Simulation summary

TASK run on V_In near the a-HfO2/a-In3GaZn2O8 interface, d_int = 3.2 Å (in a-In3GaZn2O8, from interface #1) (remark: one site in one model; one charge is only metastable; the glass itself may hold the carrier; includes a wider rearrangement of the stack; a broken-symmetry spin state; the same calculation in HSE06 missed its lab check) finished: transition level above valence band of amorphous In3GaZn2O8 (+2/+1) = -0.68 eV
HSE06 run on V_O + 2 H near the a-Al2O3/a-In3GaZn2O8 interface, d_int = 0.4 Å (in a-In3GaZn2O8, from interface #1) (remark: one site in one model; one charge is only metastable; the passivant doesn't stay bonded at the defect; includes a wider rearrangement of the stack; this method missed its lab check) finished: transition level above valence band of amorphous In3GaZn2O8 (+4/+3) = 4.10 eV